Computed values

ScZr5Al2 (space group Pbam) by DFT-r2SCAN → magnitude of the Al quadrupole coupling constant 0.346 MHz, highest nuclear quadrupole resonance frequency of aluminum 0.092 MHz
In2Po3 (space group Imm2) by r2SCAN+rVV10 → mean Bader basin volume V_Bader of In 27.3 Å3, mean Bader basin volume V_Bader of Po 45.8 Å3